Calculated properties

PET-OMat-S (machine-learned potential) run on tetragonal WNi₄(110) in I4/m, 8.0 Å film finished: surface energy = 2.58 J/m²
PBE run on orthorhombic TiW₂(010) in Cmmm, 13.5 Å film finished: surface energy = 2.66 J/m²
rev-vdW-DF2 run on rock salt lanthanum monoselenide(110) in Fm3̄m, 6.4 Å film (remark: doubtful: it includes the strain energy of another functional's geometry) finished: surface energy = 1.06 J/m²
revPBE run on corundum-type diindium trioxide(0001), 9.8 Å film finished: surface energy = 0.96 J/m²
PET-OMat-S (machine-learned potential) run on orthorhombic VPtNi(100) in Imm2, 4.0 Å film finished: surface energy = 2.33 J/m²
SevenNet-l3i5 (machine-learned potential) run on β-gallium sesquioxide(100), 12.1 Å film finished: surface energy = 0.44 J/m²
PBE+D3 run on trigonal ordered Hg₀.₅Zn₀.₅Te(112̄0) in P3m1, 8.9 Å film (remark: doubtful: it includes the strain energy of another functional's geometry) finished: surface energy = 0.26 J/m²
PET-OMat-S (machine-learned potential) run on orthorhombic ordered Hf₀.₅Ti₀.₅Si₂(010) in Amm2, 3.6 Å film finished: surface energy = 1.88 J/m²
PBE run on tetragonal ordered ZnS₀.₄Se₀.₄Te₀.₂(100) in I4̄m2, 4.0 Å film finished: surface energy = 0.23 J/m²
MACE-MPA-0 (machine-learned potential) run on orthorhombic Fe₂Co₂PtNi(010) in Amm2, 5.5 Å film finished: surface energy = 2.22 J/m²
r2SCAN run on monoclinic NbWGe₂Si₂(100) in C2/m, 8.1 Å film finished: surface energy = 1.71 J/m²
PBEsol run on clinopyroxene MgGeO3 in C2/c, (001) surface, 7.6 Å film (remark: doubtful: the cells may differ in a second way, such as a distortion that only some of them made, so their differences needn't come from the stated change) finished: surface energy = 1.37 J/m²